At the rev-vdW-DF2 level, the reaction 2 Ni(s) + O2(g) → 2 NiO(s) (remark: not checked against measurements) shows an E_elec(products) − E_elec(reactants) of -2.99 eV, a reaction Gibbs energy at 200 °C with all gaseous species at partial pressures of 1 bar of -2.14 eV, a reaction Gibbs energy at 300 °C with all gaseous species at partial pressures of 1 bar of -1.96 eV and a reaction Gibbs energy at 400 °C with all gaseous species at partial pressures of 1 bar of -1.79 eV.

According to rev-vdW-DF2, the reaction Co(CO)3(NO)(g) + 2 SiH3N(CH3)2(g) → CoSi2(s) + HN(CH3)2(g) + HCN(g) + 4 CO(g) + 7/2 H2(g) + NH3(g) (remark: this method missed its lab check, putting depositions too far uphill) has an E_elec(products) − E_elec(reactants) of 2.47 eV, a reaction Gibbs energy at 200 °C with all gaseous species at partial pressures of 1 bar of -2.69 eV, a reaction Gibbs energy at 300 °C with all gaseous species at partial pressures of 1 bar of -3.65 eV and a reaction Gibbs energy at 400 °C with all gaseous species at partial pressures of 1 bar of -4.61 eV.